CoCu3N (R3m) was studied in DFT (PBE), where its net magnetic moment μ equals 0.12 μ_B/atom.
RuZrSr2O6 (C2/m) (-0.8% [001] uniaxial strain) was studied in WC, where its net magnetic moment μ equals 0.20 μ_B/atom.
MnSeO4 (Cmcm) (spins ferromagnetic) was studied in HSE06 hybrid DFT, where its net magnetic moment μ equals 0.83 μ_B/atom.
Within DFT (PBE), GaCoCu2 (Fm-3m) is found to have a net magnetic moment μ of 0.16 μ_B/atom.
InNi4Mn2Sb (R-3m) was studied in DFT (PBE), where its net magnetic moment μ equals 1.04 μ_B/atom.
Fe2Pt3Ni3 (P-4m2) was studied in SCAN, where its net magnetic moment μ equals 1.31 μ_B/atom.
Ni3Au3Fe2 (Pmmm) (lattice parameters set to Fe2Pt3Ni3 values) was studied in DFT (PBEsol), where its net magnetic moment μ equals 0.97 μ_B/atom.
Within r2SCAN+rVV10, orthorhombic FeSe (Cmme) is found to have a net magnetic moment μ of 0.00 μ_B/atom.
Within DFT-LDA, Fe2NF (P-4m2) (at 5 GPa) is found to have a net magnetic moment μ of 0.73 μ_B/atom.
NbFeBa2O6 (P4/mmm) was studied in DFT (PBEsol) (remark: not the ground state), where its net magnetic moment μ equals 0.39 μ_B/atom.
Within DFT (PBEsol), Co3NiLi2O8 (R3m) is found to have a net magnetic moment μ of 0.06 μ_B/atom.
Fe2BiTiO6 (R3) (under biaxial strain of +1% in the (0001) plane) was studied in DFT (PBEsol), where its net magnetic moment μ equals 0.01 μ_B/atom.
Within DFT (PBEsol), FeWB (Fmmm) is found to have a net magnetic moment μ of 0.00 μ_B/atom.
Within r2SCAN meta-GGA, FeMnBa2O6 (P4/mmm) (under biaxial strain of +3% in the (001) plane) is found to have a net magnetic moment μ of 0.70 μ_B/atom.
MoTiHf2Si2 (P21/m) was studied in DFT-LDA, where its net magnetic moment μ equals 0.00 μ_B/atom.
Cr2O3 (R-3c) (+1% biaxial strain in the (0001) plane) was studied in DFT (PBEsol), where its net magnetic moment μ equals 0.00 μ_B/atom.